First-principles data

Boltzmann equation in the hybrid HSE06 gives HgTe2Zn (I-42d) (temperature: 300) a HSE06-BTE ⟨κ_l⟩ at 300 K of 1.63 W m⁻¹ K⁻¹, a κ_L along the lowest-κ direction at 300 K (HSE06, BTE) of 1.59 W m⁻¹ K⁻¹, a κ_L,max/κ_L,min at 300 K (HSE06, BTE) of 1.06, a HSE06 mean relative line width of the phonon modes at 300 K from the Peierls-Boltzmann equation of 3.10 % and a relative coherence contribution to the lattice thermal conductivity at 300 K (BTE, HSE06) of 5.00 %.